DFT results

Sr2CdO3 [Immm, No. 71] | DFT (PBEsol) (remark: without LO-TO splitting) | top zone-centre optical mode: 397 cm^-1
Ti5WAu2 [P-4m2, No. 115] | r2SCAN meta-GGA | bulk resistivity at room temperature: 62.0 μΩ·cm
Y3Au2Ag [P4/mmm, No. 123] | r2SCAN meta-GGA | phonon resistivity ρ_ph perpendicular to c at T = 300 K: 24.21 μΩ·cm | c-axis electron-phonon resistivity at 300 K: 28.85 μΩ·cm | λ: 0.490 | electronic mean free path at T = 300 K: 5.275 nm
Sr2Fe3O5 [Cmmm] | PBEsol+U | net magnetic moment μ: 1.20 μB per atom
Hf2CTe [R-3m, No. 166] | r2SCAN meta-GGA | V/N: 17.8 Å³ per atom
Sn2HfSiS2Se6 [Cm, No. 8] | rVV10 | computed band gap: 0.35 eV
Y3PdAl3Si2 [P-62m, No. 189] | DFT (PBEsol) | V/N: 18.9 Å³ per atom
Ca6Al2C [C2/m, No. 12] | MACE-MPA-0 (machine-learned potential) | V/N: 29.1 Å³ per atom